Calculated properties

BSi2As [I-42d] (-0.75% biaxial strain in the (001) plane) was studied in HSE06, where its lattice parameter a equals 5.033 Å, its length of lattice vector c equals 10.07 Å, its ρ equals 3.695 g/cc, its mean nearest-neighbour (NN) spacing equals 2.105 Å, its shortest bond length from As to its first coordination sphere equals 2.375 Å and its maximum distance from As to its first-shell neighbors equals 2.375 Å.